First-principles data

Ba3NiSb2O9 [P-3m1] | r²SCAN | calculated widest gap near the Fermi level 0.783 eV | calculated gap between filled and empty levels 0.783 eV